Calculated properties

Compound, Symmetry, Functional, Remark, Result
rhombohedral BaMgAg₂, "R3̄m, #166", r2SCAN+rVV10+SOC, -, volume 28 Å³/atom
orthorhombic ordered In₀.₂₅Ga₀.₇₅P, "Amm2, #38", SevenNet-l3i5 (machine-learned potential), -, energy of mixing from GaP and InP in the P42/mnm structure 14.14 meV/atom
GePb3C3Sn, Cm, PET-OMat-S (machine-learned potential), -, formation energy 1.1 eV/atom
Pt3STe5, R3, PET-OMat-S (machine-learned potential), doubtful: it includes the strain energy of another functional's geometry, formation energy -0.4 eV/atom